Computed values

orthorhombic NiSi [Pmmn], (110) facet, 4.4 Å thick layer by MACE-MPA-0 (machine-learned potential) (remark: doubtful) => surface energy 1.08 J/m2
In [I4/mmm], (100) surface, 16.8 Å film by GGA-PBEsol => surface energy 0.48 J/m2 [expt.: In (I4/mmm): mean surface energy = 0.6 J/m²]
ferroelectric orthorhombic ZrO2, (100) facet, 13.3 Å thick layer by GGA-PBE => surface energy 1.14 J/m2 [expt.: ZrO2 (monoclinic, P21/c): mean surface energy = 1.9 J/m² (surface enthalpy, derived from calorimetric data)]
perovskite ZrBaS3, (100) facet, 3.5 Å thick layer by PET-OMat-S (machine-learned potential) => surface energy 0.77 J/m2
trigonal ordered Ga0.5Al0.5P [P3m1], (11-20) facet, 11.5 Å thick layer by GGA-PBEsol (remark: doubtful: it includes the strain energy of another functional's geometry) => surface energy 0.85 J/m2
orthorhombic CuCoV [Imm2], (010) facet, 7.0 Å thick layer by GGA-PBEsol => surface energy 3.08 J/m2
trigonal NbVN2 [P3m1], (11-20) facet, 6.2 Å thick layer by PET-OMAD-S (machine-learned potential) => surface energy 1.47 J/m2
rutile VO2, (001) facet, 7.0 Å thick layer by GGA-PBEsol => surface energy 1.44 J/m2
trigonal ordered In0.5Ga0.5As [P3m1], (11-20) facet, 4.1 Å thick layer by GGA-PBEsol => surface energy 0.44 J/m2
orthorhombic TiGeO4 [Cmmm], (010) facet, 6.4 Å thick layer by SevenNet-0+D3(BJ) (machine-learned potential) => surface energy 0.86 J/m2
B27 TiSi, (100) facet, 6.5 Å thick layer by GGA-PBE => surface energy 2.28 J/m2
rock-salt KH, (001) facet, 5.6 Å thick layer by r2SCAN+D3(BJ) (remark: doubtful: it includes the strain energy of another functional's geometry) => surface energy 0.22 J/m2
orthorhombic ordered In0.2Ga0.4Al0.4As [Imm2], (010) facet, 4.0 Å thick layer by RPBE (remark: doubtful: it includes the strain energy of another functional's geometry) => surface energy 0.39 J/m2
rhombohedral ZnSiN2 [R-3m], (11-20) facet, 5.6 Å thick layer by RPBE (remark: doubtful: it includes the strain energy of another functional's geometry) => surface energy 1.35 J/m2
orthorhombic ordered Sn0.5Ge0.5O2 [Cmmm], (010) facet, 16.4 Å thick layer by r2SCAN meta-GGA (remark: doubtful: it includes the strain energy of another functional's geometry) => surface energy 1.34 J/m2
half-Heusler BiCuMg [F-43m], (110) facet, 9.0 Å thick layer by GGA-PBEsol => surface energy 0.71 J/m2
trigonal AlB2P3 [P3m1], (11-20) facet, 6.8 Å thick layer by PET-OMAD-S+D3(BJ) (machine-learned potential) => surface energy 1.50 J/m2
alpha-Sc, (10-10) facet, 11.5 Å thick layer by r2SCAN+rVV10 (remark: doubtful: it includes the strain energy of another functional's geometry) => surface energy 1.40 J/m2
monoclinic SnPb2Hg [Cm], (010) facet, 5.1 Å thick layer by GGA-PBE (remark: doubtful: it includes the strain energy of another functional's geometry) => surface energy 0.23 J/m2
trigonal AlCo2 [P-3m1], (11-20) facet, 4.0 Å thick layer by GGA-PBEsol => surface energy 2.31 J/m2
chalcopyrite InCuS2 [I-42d], (110) facet, 9.7 Å thick layer by PET-OMAD-S+D3(BJ) (machine-learned potential) => surface energy 0.76 J/m2
orthorhombic ordered Ni2Ge0.5Si0.5 [Pmn21], (100) facet, 5.6 Å thick layer by DFT-LDA (remark: doubtful: it includes the strain energy of another functional's geometry) => surface energy 2.31 J/m2
2H-GaSb, (11-20) facet, 10.8 Å thick layer by GGA-PBE (remark: doubtful: it includes the strain energy of another functional's geometry) => surface energy 0.41 J/m2
Sn2STe [Cm], (010) surface, 4.3 Å film by GGA-PBEsol => surface energy 0.22 J/m2